amorphous InGaZnO4 (cooled at 3 K/ps), In atom (neighbours O at 2.13, 2.14, 2.21, 2.23 and 2.30 Å; nearest metal Zn at 2.90 Å; 2.03 Å from the defect) with the most spin in its sphere at an O vacancy (charge +1; the missing O was bonded to 2 In, 1 Ga and 1 Zn; nearest metals Zn at 1.8 Å, In at 2.0 Å, Ga at 2.1 Å, In at 3.1 Å and Ga at 3.6 Å) / HSE06 on r2SCAN geometries (remark: a learned potential made the glass; it may ionize in a larger cell; this form is never the stable one in HSE06) / s contribution to the local spin moment in the PAW sphere 0.097 electrons / np↑ − np↓ within the atomic PAW sphere 0.068 electrons / d-orbital spin population in the atom's PAW sphere 0.011 electrons